Computed values

At the r²SCAN level, tetragonal Fe5NbTi4 (space group P4/mmm, tetragonal) shows a per-atom electron population of the occupied Ti(3d) states of 2.9, a Ti 3d-band center vs. EF (occupied states) of -2.28 eV, a per-atom electron population of the occupied Nb(4d) states of 4.4, a Nb 4d-band center vs. EF (occupied states) of -2.74 eV, a per-atom electron population of the occupied Fe(3d) states of 6.9 and a Fe 3d-band center vs. EF (occupied states) of -1.97 eV.
At the r²SCAN+rVV10 level, Cs2GeS4 (space group C2/m) shows a per-atom electron population of the occupied Cs(5p) states of 6.0, a centroid of the occupied Cs 5p PDOS (E_VBM = 0) of -7.60 eV, a per-atom electron population of the occupied Ge(4s) states of 1.2, a centroid of the occupied Ge 4s PDOS (E_VBM = 0) of -9.79 eV, a per-atom electron population of the occupied Ge(4p) states of 2.2 and a per-atom electron population of the occupied S(3p) states of 4.7.
At the r²SCAN level, Sc2CoNi3Si4 (space group P-4m2) shows a per-atom electron population of the occupied Sc(3d) states of 1.9, a Sc 3d-band center vs. EF (occupied states) of -2.33 eV, a per-atom electron population of the occupied Co(3d) states of 8.0, a Co 3d-band center vs. EF (occupied states) of -2.11 eV, a per-atom electron population of the occupied Ni(3d) states of 8.9 and a Ni 3d-band center vs. EF (occupied states) of -2.73 eV.
At the r²SCAN level, RhPdGe (space group Pnma) shows a per-atom electron population of the occupied Ge(4p) states of 2.6 and a Ge 4p-band center vs. EF (occupied states) of -4.31 eV.
According to r²SCAN+rVV10, rhombohedral Sr4N2Br (space group R-3m, rhombohedral) has a per-atom electron population of the occupied N(2p) states of 4.9, a N 2p-band center vs. EF (occupied states) of -1.75 eV, a per-atom electron population of the occupied Br(4p) states of 5.7 and a Br 4p-band center vs. EF (occupied states) of -5.60 eV.
At the r²SCAN+U level, trigonal MoCrAcO6 (space group P312, trigonal) shows a per-atom electron population of the occupied Cr(3d) states of 4.1, a centroid of the occupied Cr 3d PDOS (E_VBM = 0) of -2.25 eV, a per-atom electron population of the occupied Ac(6d) states of 0.9, a centroid of the occupied Ac 6d PDOS (E_VBM = 0) of -4.09 eV, a per-atom electron population of the occupied Ac(5f) states of 0.4 and a centroid of the occupied Ac 5f PDOS (E_VBM = 0) of -3.36 eV.
At the r²SCAN level, orthorhombic NaNb2O8P (space group P2_12_12_1, orthorhombic) shows a per-atom electron population of the occupied Nb(4d) states of 2.5, a centroid of the occupied Nb 4d PDOS (E_VBM = 0) of -3.66 eV, a per-atom electron population of the occupied P(3p) states of 1.0, a centroid of the occupied P 3p PDOS (E_VBM = 0) of -5.08 eV, a per-atom electron population of the occupied O(2p) states of 4.9 and a centroid of the occupied O 2p PDOS (E_VBM = 0) of -2.46 eV.
At the r²SCAN level, tetragonal OsBaKO4 (space group I4mm, tetragonal) shows a per-atom electron population of the occupied O(2p) states of 5.0 and a centroid of the occupied O 2p PDOS (E_VBM = 0) of -3.49 eV.
According to r²SCAN, hexagonal BiB3F12 (space group P6_3/m, hexagonal) has a per-atom electron population of the occupied F(2p) states of 5.5 and a centroid of the occupied F 2p PDOS (E_VBM = 0) of -2.30 eV.
According to r²SCAN+rVV10, tetragonal Y5PTe4 (space group I4/mmm, tetragonal) has a per-atom electron population of the occupied Y(4d) states of 2.2, a per-atom electron population of the occupied P(3p) states of 4.0, a P 3p-band center vs. EF (occupied states) of -3.33 eV, a per-atom electron population of the occupied Te(5s) states of 1.6, a Te 5s-band center vs. EF (occupied states) of -12.61 eV and a per-atom electron population of the occupied Te(5p) states of 4.5.
According to r²SCAN, B-type Sc2O3 (space group C2/m) has a per-atom electron population of the occupied Sc(3d) states of 1.2, a centroid of the occupied Sc 3d PDOS (E_VBM = 0) of -2.54 eV, a per-atom electron population of the occupied O(2p) states of 5.0 and a centroid of the occupied O 2p PDOS (E_VBM = 0) of -2.05 eV.
At the r²SCAN+rVV10 level, Cs3NaU2Te6 (space group C2/m) shows a per-atom electron population of the occupied Cs(5p) states of 6.0, a Cs 5p-band center vs. EF (occupied states) of -9.18 eV, a per-atom electron population of the occupied U(6d) states of 2.4, a per-atom electron population of the occupied U(5f) states of 2.9, a U 5f-band center vs. EF (occupied states) of -0.81 eV and a per-atom electron population of the occupied Te(5s) states of 1.7.
At the r²SCAN level, rhombohedral Ir3Se8 (space group R-3, rhombohedral) shows a per-atom electron population of the occupied Ir(5d) states of 7.7, an Ir 5d-band center vs. EF (occupied states) of -3.92 eV, a per-atom electron population of the occupied Se(4p) states of 4.2 and a Se 4p-band center vs. EF (occupied states) of -4.90 eV.
At the r²SCAN+U level, trigonal NpAlLaO6 (space group P-31c, trigonal) shows a per-atom electron population of the occupied Np(6d) states of 1.6, a centroid of the occupied Np 6d PDOS (E_VBM = 0) of -3.56 eV, a per-atom electron population of the occupied Np(5f) states of 3.5, a centroid of the occupied Np 5f PDOS (E_VBM = 0) of -1.52 eV, a per-atom electron population of the occupied O(2p) states of 4.7 and a centroid of the occupied O 2p PDOS (E_VBM = 0) of -2.34 eV.
At the r²SCAN level, hafnium indium carbide MAX phase shows a per-atom electron population of the occupied Hf(5d) states of 2.9, a Hf 5d-band center vs. EF (occupied states) of -2.76 eV, a per-atom electron population of the occupied In(5s) states of 1.1, an In 5s-band center vs. EF (occupied states) of -5.44 eV, a per-atom electron population of the occupied In(5p) states of 2.2 and an In 5p-band center vs. EF (occupied states) of -2.57 eV.
According to r²SCAN, Fr2KLaF6 (space group Fm-3m) has a per-atom electron population of the occupied K(3p) states of 6.0, a centroid of the occupied K 3p PDOS (E_VBM = 0) of -8.85 eV, a per-atom electron population of the occupied La(5d) states of 1.0, a centroid of the occupied La 5d PDOS (E_VBM = 0) of -1.30 eV, a per-atom electron population of the occupied La(4f) states of 0.2 and a centroid of the occupied La 4f PDOS (E_VBM = 0) of -0.48 eV.